compound, symmetry, case, method, result, measured
CaAlGa3O7, P1, -, HSE06, lattice parameter a 5.580 Å; cell parameter along the b axis 7.941 Å; cell length c 7.959 Å; crystal density 4.039 g cm⁻³; mean distance to the closest neighbouring atom 1.835 Å; distance from oxygen to the closest atom in its first coordination shell 1.729 Å, -
cobalt distannide (CoSn₂), #140, +3% [110] uniaxial strain, r2SCAN, lattice parameter a 6.387 Å; cell length c 5.391 Å; crystal density 8.956 g cm⁻³; mean distance to the closest neighbouring atom 2.722 Å; distance from cobalt to the closest atom in its first coordination shell 2.695 Å; maximum first-shell bond length around cobalt 2.764 Å, "unstrained CoSn2 (tetragonal, I4/mcm): a = 6.361, c = 5.45 Å"